Relaxed structures from a DFT study of Al on Zn's site next to Cu on Zn's site in ZnO (P63mc)

They can include metastable forms and reference structures, such as a clean host or a free molecule. Learned potentials proposed many of the starting structures, and made any amorphous part.

A periodic cell (AlCuO150Zn148, charge +1, net moment 1 μB), relaxed in HSEsol:
300
Lattice="16.0773 0 0 -8.0386 13.9233 0 0 0 15.5023" pbc="T T T"
Zn -0.009 1.845 0.001
Zn 12.862 1.862 -0.001
Zn 1.611 4.59 0.022
Zn 11.255 4.642 0.001
Zn 3.219 7.412 0.01
Zn 9.65 7.425 -0.001
Zn -4.838 10.21 0.001
Zn -1.651 10.24 0.022
Zn 1.597 10.222 0.009
Zn 4.809 10.203 -0.001
O -1.595 4.669 1.936
O -3.185 7.423 1.936
O 0.033 7.445 1.896
O -0.003 1.861 1.962
O 3.213 1.855 1.962
O 6.431 1.857 1.958
O 9.651 1.862 1.959
O 12.868 1.871 1.961
O 1.608 4.634 1.976
O 4.823 4.64 1.962
O 8.045 4.643 1.959
O 11.265 4.648 1.96
O 3.221 7.424 1.967
O 6.437 7.423 1.96
O 9.661 7.425 1.961
O -4.822 10.206 1.962
O -1.614 10.214 1.976
O 1.609 10.217 1.967
O 4.819 10.209 1.962
O 8.037 10.208 1.962
O -6.433 12.994 1.959
O -3.219 12.994 1.962
O -0.002 12.997 1.962
O 3.216 13.002 1.96
O 6.428 12.996 1.962
Zn 1.605 0.927 2.582
Zn 4.824 0.929 2.58
Zn 8.041 0.933 2.578
Zn 11.259 0.936 2.58
Zn 14.467 0.927 2.584
Zn -0.004 3.711 2.589
Zn 3.223 3.707 2.591
Zn 6.436 3.714 2.578
Zn 9.654 3.718 2.581
Zn 12.876 3.726 2.579
Zn -1.576 6.516 2.576
Zn 1.622 6.492 2.583
Zn 4.833 6.495 2.586
Zn 8.047 6.499 2.58
Zn 11.272 6.504 2.579
Zn -3.219 9.28 2.588
Zn 0.002 9.297 2.583
Zn 3.215 9.283 2.588
Zn 6.428 9.28 2.581
Zn 9.644 9.282 2.584
Zn -4.826 12.066 2.582
Zn -1.61 12.077 2.591
Zn 1.609 12.077 2.586
Zn 4.82 12.066 2.581
Zn 8.036 12.066 2.579
O 1.605 0.929 4.547
O 4.823 0.929 4.545
O 8.041 0.93 4.543
O 11.258 0.933 4.546
O 14.469 0.931 4.548
O 6.434 3.715 4.543
O 9.654 3.718 4.546
O 12.872 3.723 4.543
O -1.592 6.507 4.535
O 1.605 6.5 4.544
O 8.044 6.5 4.546
O 11.268 6.502 4.543
O 0 9.279 4.544
O 6.429 9.281 4.546
O 9.648 9.282 4.548
O -4.824 12.065 4.547
O 1.608 12.068 4.55
O 4.821 12.066 4.546
O 8.037 12.067 4.544
O -0.002 3.717 4.551
O 3.215 3.715 4.555
O 4.824 6.498 4.55
O -3.213 9.279 4.551
O 3.211 9.28 4.552
O -1.607 12.066 4.554
Zn 0 1.857 5.167
Zn 3.215 1.854 5.165
Zn 6.432 1.858 5.161
Zn 9.648 1.859 5.161
Zn 12.864 1.863 5.164
Zn -1.603 4.65 5.171
Zn 1.609 4.642 5.171
Zn 4.828 4.641 5.167
Zn 8.041 4.642 5.161
Zn 11.259 4.645 5.166
Zn -3.206 7.426 5.171
Zn 0.01 7.432 5.183
Zn 3.218 7.425 5.17
Zn 6.434 7.426 5.165
Zn 9.653 7.425 5.164
Zn -4.823 10.211 5.167
Zn -1.606 10.211 5.171
Zn 1.608 10.214 5.17
Zn 4.822 10.21 5.165
Zn 8.037 10.21 5.162
Zn -6.433 12.994 5.162
Zn -3.218 12.997 5.165
Zn 0.001 13 5.167
Zn 3.217 12.999 5.165
Zn 6.429 12.995 5.162
O -0.001 1.86 7.136
O 3.214 1.856 7.131
O 6.431 1.857 7.127
O 9.647 1.858 7.128
O 12.862 1.862 7.133
O -1.606 4.646 7.14
O 1.605 4.645 7.142
O 4.823 4.642 7.133
O 8.04 4.642 7.128
O 11.259 4.645 7.136
O -3.211 7.426 7.14
O 0.003 7.428 7.148
O 3.211 7.424 7.139
O 6.43 7.425 7.132
O 9.651 7.424 7.133
O -4.821 10.208 7.136
O -1.606 10.206 7.141
O 1.603 10.209 7.139
O 4.819 10.209 7.132
O 8.036 10.209 7.128
O -6.433 12.994 7.129
O -3.217 12.995 7.131
O 0.001 12.995 7.133
O 3.214 12.996 7.132
O 6.428 12.995 7.128
Zn 1.608 0.926 7.745
Zn 4.824 0.929 7.744
Zn 8.038 0.931 7.744
Zn 11.253 0.929 7.745
Zn 14.468 0.925 7.743
Zn 3.218 3.711 7.744
Zn 6.432 3.712 7.744
Zn 9.645 3.713 7.741
Zn -1.605 6.5 7.75
Zn 8.038 6.497 7.745
Zn 6.429 9.282 7.746
Zn 9.642 9.283 7.743
Zn -4.826 12.069 7.745
Zn -1.609 12.071 7.744
Zn 4.822 12.066 7.746
Zn 8.036 12.066 7.744
Zn 0.001 3.711 7.754
Zn 12.863 3.713 7.752
Zn 1.612 6.497 7.764
Zn 4.824 6.498 7.75
Zn 11.254 6.499 7.752
Zn -3.217 9.285 7.754
Zn 0.001 9.286 7.764
Zn 3.215 9.282 7.753
Zn 1.608 12.069 7.75
O 1.604 0.928 9.714
O 4.822 0.928 9.711
O 8.038 0.929 9.712
O 11.254 0.929 9.714
O 14.466 0.926 9.712
O -0.009 3.717 9.733
O 3.213 3.712 9.713
O 6.43 3.713 9.712
O 9.647 3.714 9.71
O 12.87 3.719 9.731
O -1.605 6.5 9.729
O 1.595 6.5 9.743
O 4.816 6.498 9.72
O 8.039 6.498 9.714
O 11.263 6.503 9.731
O -3.218 9.273 9.733
O -0.004 9.271 9.743
O 3.208 9.278 9.724
O 6.425 9.28 9.714
O 9.642 9.282 9.712
O -4.826 12.065 9.714
O -1.61 12.066 9.713
O 1.604 12.061 9.72
O 4.818 12.064 9.714
O 8.035 12.066 9.711
Zn -0.003 1.846 10.325
Zn 12.861 1.85 10.326
Zn 3.215 1.853 10.327
Zn 6.43 1.856 10.329
Zn 9.644 1.856 10.327
Zn -1.608 4.643 10.318
Zn 1.614 4.633 10.33
Zn 4.824 4.638 10.329
Zn 8.036 4.64 10.327
Zn 11.246 4.637 10.324
Zn -3.214 7.425 10.318
Zn -0.002 7.425 10.332
Zn 3.217 7.426 10.341
Zn 6.429 7.425 10.329
Zn 9.639 7.429 10.326
Zn -4.834 10.214 10.325
Zn -1.612 10.221 10.329
Zn 1.609 10.213 10.341
Zn 4.82 10.209 10.331
Zn 8.032 10.21 10.327
Zn -6.436 12.993 10.328
Zn -3.219 12.998 10.327
Zn -0.003 12.999 10.329
Zn 3.213 12.995 10.329
Zn 6.427 12.99 10.327
O -0.018 1.876 12.295
O 3.206 1.854 12.293
O 6.429 1.856 12.295
O 9.651 1.859 12.294
O 12.874 1.882 12.296
O 1.595 4.64 12.299
O 4.817 4.642 12.296
O 8.042 4.645 12.294
O 11.265 4.648 12.292
O -1.606 4.805 12.343
O -3.074 7.346 12.343
O 3.174 7.415 12.315
O 6.427 7.422 12.297
O 9.674 7.424 12.296
O -4.816 10.186 12.295
O -1.616 10.201 12.299
O 1.577 10.18 12.315
O 4.808 10.202 12.299
O 8.033 10.206 12.294
O -6.437 12.992 12.296
O -3.223 12.989 12.293
O -0.003 12.99 12.295
O 3.21 12.994 12.297
O 6.424 12.993 12.294
O -0.141 7.345 12.368
Zn 1.598 0.927 12.911
Zn 4.819 0.927 12.91
Zn 8.04 0.929 12.911
Zn 11.259 0.931 12.911
Zn 14.465 0.919 12.918
Zn 0.004 3.711 12.921
Zn 3.218 3.705 12.915
Zn 6.431 3.714 12.911
Zn 9.645 3.713 12.912
Zn 12.854 3.719 12.922
Al -1.614 6.495 12.917
Zn 1.6 6.471 12.942
Zn 4.816 6.497 12.914
Zn 8.043 6.501 12.911
Zn 11.255 6.488 12.922
Zn -3.216 9.287 12.921
Zn -0.028 9.29 12.941
Zn 3.209 9.279 12.927
Zn 6.423 9.281 12.916
Zn 9.635 9.283 12.918
Zn -4.829 12.06 12.911
Zn -1.614 12.074 12.915
Zn 1.603 12.062 12.914
Zn 4.818 12.062 12.916
Zn 8.031 12.063 12.915
O -1.621 6.491 14.685
O 1.6 0.927 14.875
O 4.822 0.928 14.875
O 8.041 0.931 14.876
O 11.259 0.934 14.875
O 14.463 0.924 14.879
O -0.011 3.709 14.873
O 3.218 3.702 14.878
O 6.434 3.715 14.876
O 9.654 3.718 14.875
O 12.874 3.726 14.874
O 1.6 6.445 14.911
O 4.819 6.493 14.877
O 8.045 6.499 14.875
O 11.271 6.502 14.874
O -3.225 9.275 14.873
O -0.05 9.303 14.909
O 3.19 9.268 14.889
O 6.419 9.278 14.88
O 9.639 9.279 14.879
O -4.828 12.061 14.875
O -1.617 12.076 14.877
O 1.602 12.066 14.877
O 4.813 12.059 14.88
O 8.031 12.063 14.879
Zn 3.214 1.845 15.5
Zn 6.431 1.857 15.495
Zn 9.647 1.859 15.497
Zn 4.825 4.635 15.5
Zn 8.041 4.642 15.497
Zn -1.599 4.658 15.488
Zn -3.197 7.426 15.488
Zn 6.432 7.421 15.497
Cu 0.11 7.49 15.499
Zn 8.027 10.207 15.5
Zn -6.438 12.992 15.496
Zn -3.227 13.001 15.5
Zn -0.005 13.001 15.5
Zn 3.211 13 15.497
Zn 6.422 12.988 15.5

A periodic cell (AlCuO150Zn148), relaxed in HSEsol:
300
Lattice="16.0773 0 0 -8.0386 13.9233 0 0 0 15.5023" pbc="T T T"
Zn -4.827 10.218 0.003
Zn 1.601 10.209 0.001
Zn 4.831 10.193 0.008
Zn 8.027 10.213 0.004
Zn -6.455 13.05 0
Cu 0.105 2.175 0.216
O 6.417 12.968 1.787
O 12.852 1.844 1.962
O 3.231 1.853 1.967
O 6.438 1.856 1.96
O 9.643 1.856 1.961
O -1.608 4.64 1.959
O 1.61 4.646 1.958
O 4.826 4.642 1.96
O 8.041 4.642 1.962
O 11.256 4.638 1.958
O -3.218 7.426 1.963
O 0 7.428 1.957
O 3.22 7.431 1.961
O 6.433 7.425 1.963
O 9.644 7.429 1.961
O -4.826 10.202 1.966
O -1.609 10.21 1.962
O 1.61 10.211 1.964
O 4.827 10.207 1.965
O 8.03 10.213 1.961
O -6.437 12.971 1.96
O -3.218 12.99 1.957
O 0.004 12.992 1.959
O 3.224 12.991 1.955
O 0.004 1.797 2.123
Zn 1.64 0.907 2.587
Zn 4.832 0.925 2.576
Zn 8.038 0.926 2.581
Zn 11.243 0.93 2.581
Zn 14.451 0.915 2.564
Zn 0.003 3.694 2.562
Zn 3.213 3.71 2.571
Zn 6.432 3.712 2.577
Zn 9.648 3.713 2.579
Zn 12.867 3.708 2.572
Zn -1.606 6.494 2.573
Zn 1.607 6.497 2.573
Zn 4.822 6.494 2.58
Zn 8.04 6.495 2.583
Zn 11.253 6.495 2.576
Zn -3.214 9.279 2.583
Zn -0.002 9.281 2.579
Zn 3.211 9.279 2.588
Zn 6.431 9.271 2.592
Zn 9.644 9.281 2.585
Zn -4.82 12.059 2.579
Zn -1.608 12.067 2.577
Zn 1.607 12.066 2.582
Zn 4.811 12.054 2.578
Zn 8.04 12.065 2.574
O 4.831 0.923 4.543
O 8.041 0.925 4.547
O 11.249 0.921 4.544
O 14.45 0.896 4.532
O -0.002 3.716 4.543
O 3.218 3.712 4.54
O 6.434 3.712 4.544
O 9.647 3.71 4.545
O 12.86 3.707 4.539
O -1.61 6.499 4.541
O 1.61 6.501 4.541
O 4.825 6.501 4.546
O 8.038 6.499 4.548
O 11.251 6.497 4.543
O -3.216 9.282 4.548
O 0.001 9.285 4.544
O 9.641 9.285 4.549
O -4.824 12.059 4.545
O -1.606 12.066 4.544
O 1.612 12.066 4.546
O 4.831 12.066 4.527
O 8.022 12.067 4.525
O 1.625 0.91 4.563
O 3.217 9.287 4.55
O 6.43 9.283 4.552
Zn -0.003 1.844 5.115
Zn 3.223 1.855 5.16
Zn 6.433 1.855 5.163
Zn 9.646 1.855 5.168
Zn 12.859 1.851 5.156
Zn -1.607 4.639 5.154
Zn 1.607 4.639 5.151
Zn 4.824 4.64 5.157
Zn 8.04 4.64 5.164
Zn 11.256 4.639 5.16
Zn -3.216 7.423 5.16
Zn -0.001 7.425 5.156
Zn 3.216 7.425 5.163
Zn 6.431 7.424 5.172
Zn 9.647 7.426 5.168
Zn -4.823 10.207 5.169
Zn -1.608 10.211 5.164
Zn 1.606 10.21 5.17
Zn 4.823 10.21 5.172
Zn 8.037 10.212 5.17
Zn -6.434 12.983 5.165
Zn -3.217 12.993 5.163
Zn 0 12.993 5.167
Zn 3.218 12.993 5.168
Zn 6.428 12.988 5.191
O -0.005 1.85 7.096
O 3.218 1.854 7.125
O 6.433 1.855 7.129
O 9.649 1.853 7.134
O 12.858 1.852 7.121
O -1.612 4.641 7.121
O 1.609 4.643 7.119
O 4.827 4.644 7.123
O 8.04 4.642 7.129
O 11.252 4.642 7.125
O -3.219 7.428 7.126
O -0.001 7.429 7.121
O 3.218 7.43 7.128
O 6.432 7.43 7.137
O 9.645 7.428 7.133
O -4.826 10.21 7.135
O -1.609 10.212 7.13
O 1.609 10.213 7.135
O 4.824 10.214 7.135
O 8.036 10.212 7.134
O -6.437 12.984 7.128
O -3.217 12.992 7.129
O 0.001 12.993 7.133
O 3.219 12.992 7.132
O 6.428 12.986 7.144
Zn 1.603 0.928 7.726
Zn 4.823 0.927 7.747
Zn 14.471 0.932 7.736
Zn 0 3.704 7.72
Zn 3.217 3.712 7.734
Zn 6.43 3.712 7.746
Zn 9.647 3.712 7.748
Zn 12.86 3.709 7.739
Zn -1.608 6.498 7.736
Zn 1.606 6.498 7.736
Zn 4.822 6.496 7.747
Zn 11.255 6.497 7.747
Zn -3.216 9.282 7.749
Zn -0.002 9.282 7.748
Zn 8.038 0.928 7.751
Zn 11.256 0.927 7.756
Zn 8.039 6.496 7.75
Zn 3.215 9.282 7.755
Zn 6.43 9.284 7.76
Zn 9.645 9.283 7.756
Zn -4.825 12.068 7.754
Zn -1.61 12.068 7.751
Zn 1.608 12.069 7.756
Zn 4.819 12.065 7.768
Zn 8.04 12.065 7.766
O 1.604 0.926 9.693
O 4.822 0.928 9.711
O 8.038 0.929 9.717
O 11.258 0.926 9.723
O 14.465 0.927 9.698
O -0.001 3.711 9.688
O 3.22 3.712 9.696
O 6.432 3.713 9.711
O 9.647 3.713 9.713
O 12.856 3.706 9.703
O -1.609 6.505 9.7
O 1.606 6.505 9.7
O 4.822 6.499 9.713
O 8.039 6.498 9.716
O 11.254 6.498 9.713
O -3.219 9.286 9.715
O -0.001 9.285 9.714
O 3.218 9.286 9.722
O 6.431 9.287 9.729
O 9.641 9.286 9.723
O -4.828 12.072 9.72
O -1.61 12.069 9.717
O 1.61 12.071 9.724
O 4.82 12.067 9.732
O 8.038 12.068 9.728
Zn -0.002 1.855 10.314
Zn 3.208 1.857 10.323
Zn 6.426 1.857 10.333
Zn 9.647 1.857 10.333
Zn 12.87 1.856 10.342
Zn -1.61 4.643 10.302
Zn 1.609 4.642 10.302
Zn 4.821 4.638 10.328
Zn 8.038 4.639 10.331
Zn 11.256 4.64 10.33
Zn -3.214 7.427 10.331
Zn -0.002 7.424 10.329
Zn 3.212 7.423 10.331
Zn 6.43 7.423 10.331
Zn 9.648 7.425 10.334
Zn -4.824 10.216 10.336
Zn -1.61 10.212 10.333
Zn 1.605 10.211 10.334
Zn 4.821 10.212 10.348
Zn 8.039 10.215 10.349
Zn -6.432 13.007 10.344
Zn -3.219 12.999 10.338
Zn -0.004 12.997 10.336
Zn 6.431 13.006 10.333
Zn 3.214 12.998 10.351
O -0.015 1.851 12.27
O 3.205 1.86 12.282
O 6.426 1.855 12.298
O 9.65 1.854 12.299
O 12.879 1.852 12.308
O 1.62 4.65 12.259
O 4.826 4.643 12.292
O 8.039 4.641 12.296
O 11.254 4.641 12.296
O -1.622 4.652 12.259
O -3.218 7.431 12.295
O -0.001 7.426 12.294
O 3.216 7.43 12.297
O 6.431 7.428 12.298
O 9.646 7.431 12.301
O -4.826 10.219 12.302
O -1.61 10.215 12.299
O 1.605 10.213 12.301
O 4.822 10.223 12.323
O 8.037 10.225 12.325
O -6.448 13 12.312
O -3.223 12.999 12.304
O -0.001 12.995 12.303
O 3.225 12.993 12.327
O 6.43 12.999 12.299
Zn 4.806 0.939 12.921
Zn 8.035 0.932 12.916
Zn 11.264 0.941 12.923
Zn 0 3.716 12.858
Zn 3.21 3.713 12.907
Zn 6.429 3.712 12.915
Zn 9.648 3.713 12.914
Zn 12.871 3.717 12.908
Zn -1.609 6.492 12.914
Zn 1.605 6.489 12.914
Zn 4.82 6.494 12.913
Zn 8.039 6.495 12.914
Zn 11.257 6.497 12.914
Zn -3.218 9.285 12.915
Zn -0.005 9.279 12.915
Zn 3.208 9.28 12.915
Zn 6.43 9.276 12.915
Zn 9.652 9.284 12.916
Zn -4.834 12.079 12.923
Zn -1.615 12.072 12.918
Zn 1.602 12.067 12.918
Zn 4.836 12.078 12.916
Zn 8.032 12.083 12.911
Zn 14.494 0.938 12.962
Zn 1.587 0.955 12.952
O -0.004 3.848 14.771
O 14.354 0.701 14.898
O 1.626 0.92 14.872
O 4.821 0.935 14.883
O 8.04 0.927 14.881
O 11.253 0.931 14.886
O 3.228 3.724 14.87
O 6.438 3.716 14.88
O 9.649 3.715 14.879
O 12.863 3.694 14.875
O -1.622 6.512 14.878
O 1.62 6.519 14.877
O 4.828 6.506 14.879
O 8.042 6.502 14.879
O 11.248 6.5 14.881
O -3.225 9.291 14.881
O -0.002 9.287 14.881
O 3.226 9.305 14.883
O 6.433 9.285 14.882
O 9.627 9.305 14.885
O -4.864 12.068 14.89
O -1.615 12.072 14.885
O 1.633 12.07 14.887
O 4.951 12.109 14.944
O 7.883 12.138 14.939
Zn 12.896 1.846 15.497
Zn 3.182 1.862 15.495
Zn 6.426 1.856 15.496
Zn 9.645 1.86 15.497
Zn -1.604 4.636 15.492
Zn 1.609 4.64 15.487
Zn 4.826 4.643 15.496
Zn 8.043 4.643 15.499
Zn 11.262 4.637 15.494
Zn -3.221 7.432 15.5
Zn -0.003 7.419 15.49
Zn 3.22 7.434 15.497
Zn 6.435 7.42 15.501
Zn 9.646 7.434 15.498
Zn -1.613 10.213 15.498
Zn -3.239 13.002 15.491
Zn 0.001 12.995 15.495
Zn 3.224 13.013 15.497
Al 6.414 12.993 15.496
